CaBi₂SnO₆ (R3, #146); r²SCAN; Ps 102 μC cm⁻²; upper bound on the polarization switching barrier 157 meV per atom; potential-well depth of the polar phase (upper limit) 2.7 meV per atom; ideal polarisation reversal field (upper limit) 61.6 MV/cm; E_nonpolar − E_polar 2.7 meV per atom
Ba₅Bi₂O₉(O₂) (C2, #5); r²SCAN; Ps 4.1 μC cm⁻²; upper bound on the polarization switching barrier 0.1 meV per atom; potential-well depth of the polar phase (upper limit) 0.1 meV per atom; E_nonpolar − E_polar 0.1 meV per atom
CaBi₂PtO₆ (R3, #146); r²SCAN; Ps 82.0 μC cm⁻²; upper bound on the polarization switching barrier 159 meV per atom; potential-well depth of the polar phase (upper limit) -32.4 meV per atom; ideal polarisation reversal field (upper limit) 87.3 MV/cm; E_nonpolar − E_polar -32.4 meV per atom
(NH₄)₂PO₃F (Pna2₁, #33); r²SCAN+rVV10; Ps 5.9 μC cm⁻²; upper bound on the polarization switching barrier 18.7 meV per atom; potential-well depth of the polar phase (upper limit) 18.7 meV per atom; ideal polarisation reversal field (upper limit) 95.1 MV/cm; E_nonpolar − E_polar 18.7 meV per atom
zinc telluride (ZnTe); r²SCAN+rVV10; Ps 0.0 μC cm⁻²
Mg₂InVO₆ (R3, #146); r²SCAN; Ps 105 μC cm⁻²; upper bound on the polarization switching barrier 88.4 meV per atom; potential-well depth of the polar phase (upper limit) 70.3 meV per atom; ideal polarisation reversal field (upper limit) 47.7 MV/cm; E_nonpolar − E_polar 70.3 meV per atom
Na₂CdSnS₄ (I4̄, #82); r²SCAN+rVV10; Ps 0.0 μC cm⁻²
γ-aluminum oxyhydroxide (Cmc2₁, #36); r²SCAN+rVV10; Ps 24.5 μC cm⁻²; upper bound on the polarization switching barrier 34.2 meV per atom; potential-well depth of the polar phase (upper limit) 34.2 meV per atom; ideal polarisation reversal field (upper limit) 44.0 MV/cm; E_nonpolar − E_polar 34.2 meV per atom
lead metaniobate (PbNb₂O₆) (R3, #146); r²SCAN; Ps 0.6 μC cm⁻²; upper bound on the polarization switching barrier 0.0 meV per atom; potential-well depth of the polar phase (upper limit) 0.0 meV per atom; E_nonpolar − E_polar 0.0 meV per atom
Sr2TmNbO6 (Imm2); r²SCAN (remark: 4f levels left out); Ps 23.9 μC cm⁻²; upper bound on the polarization switching barrier 1.3 meV per atom; potential-well depth of the polar phase (upper limit) 1.3 meV per atom; ideal polarisation reversal field (upper limit) 1.0 MV/cm; E_nonpolar − E_polar 1.3 meV per atom
ammonium beryllium phosphate (NH₄BePO₄) (Pna2₁, #33); r²SCAN; Ps 3.6 μC cm⁻²; upper bound on the polarization switching barrier 15.2 meV per atom; potential-well depth of the polar phase (upper limit) 15.2 meV per atom; ideal polarisation reversal field (upper limit) 126 MV/cm; E_nonpolar − E_polar 15.2 meV per atom
BaPtO3 (P63cm); r²SCAN; Ps 11.2 μC cm⁻²; upper bound on the polarization switching barrier 6.7 meV per atom; potential-well depth of the polar phase (upper limit) 6.7 meV per atom; ideal polarisation reversal field (upper limit) 9.4 MV/cm; E_nonpolar − E_polar 6.7 meV per atom
Sr₄SnSe₅ (I4, #79); r²SCAN+rVV10; Ps 8.9 μC cm⁻²; upper bound on the polarization switching barrier 3.2 meV per atom; potential-well depth of the polar phase (upper limit) 3.2 meV per atom; ideal polarisation reversal field (upper limit) 3.3 MV/cm; E_nonpolar − E_polar 3.2 meV per atom
strontium dialuminate (SrAl₄O₇) (Pmn2₁, #31); r²SCAN; Ps 91.7 μC cm⁻²; upper bound on the polarization switching barrier 69.8 meV per atom; potential-well depth of the polar phase (upper limit) -10.3 meV per atom; ideal polarisation reversal field (upper limit) 32.5 MV/cm; E_nonpolar − E_polar -10.3 meV per atom
alpha-NaVO3 (C2/c); r²SCAN; Ps 0.0 μC cm⁻²
Ba₂NdAlO₅ (P2₁, #4); r²SCAN (remark: 4f levels left out); Ps 5.8 μC cm⁻²; upper bound on the polarization switching barrier 4.7 meV per atom; potential-well depth of the polar phase (upper limit) 4.7 meV per atom; ideal polarisation reversal field (upper limit) 12.1 MV/cm; E_nonpolar − E_polar 4.7 meV per atom
Bi2FeGaO6 (Cm); r²SCAN+U; Ps 155 μC cm⁻²; upper bound on the polarization switching barrier 204 meV per atom; potential-well depth of the polar phase (upper limit) 204 meV per atom; ideal polarisation reversal field (upper limit) 31.2 MV/cm; E_nonpolar − E_polar 204 meV per atom
TlSbSe₂ (P2₁/m, #11); r²SCAN+rVV10; Ps 0.0 μC cm⁻²
Ba2InAsS5 (Cmc21); r²SCAN+rVV10; Ps 27.7 μC cm⁻²; upper bound on the polarization switching barrier 87.1 meV per atom; potential-well depth of the polar phase (upper limit) 87.1 meV per atom; ideal polarisation reversal field (upper limit) 42.9 MV/cm; E_nonpolar − E_polar 87.1 meV per atom
barium bismuth tantalate (BaBi₂Ta₂O₉) (Cmc2₁, #36); r²SCAN; Ps 49.4 μC cm⁻²; upper bound on the polarization switching barrier 7.9 meV per atom; potential-well depth of the polar phase (upper limit) 7.9 meV per atom; ideal polarisation reversal field (upper limit) 5.0 MV/cm; E_nonpolar − E_polar 7.9 meV per atom
silver nitrate (AgNO₃) (R3m, #160); r²SCAN; Ps 17.4 μC cm⁻²; upper bound on the polarization switching barrier 8.8 meV per atom; potential-well depth of the polar phase (upper limit) -8.8 meV per atom; E_nonpolar − E_polar -8.8 meV per atom
bismuthyl nitrate (BiO(NO₃)) (Aem2, #39); r²SCAN+rVV10; Ps 47.5 μC cm⁻²; upper bound on the polarization switching barrier 75.3 meV per atom; potential-well depth of the polar phase (upper limit) 75.3 meV per atom; ideal polarisation reversal field (upper limit) 28.5 MV/cm; E_nonpolar − E_polar 75.3 meV per atom
Ca₂LaTaN₄ (Pmn2₁, #31); r²SCAN; Ps 63.6 μC cm⁻²; upper bound on the polarization switching barrier 80.3 meV per atom; potential-well depth of the polar phase (upper limit) 80.3 meV per atom; ideal polarisation reversal field (upper limit) 19.4 MV/cm; E_nonpolar − E_polar 80.3 meV per atom
stibnite Sb2S3 (Pnma); r²SCAN+rVV10; Ps 0.0 μC cm⁻²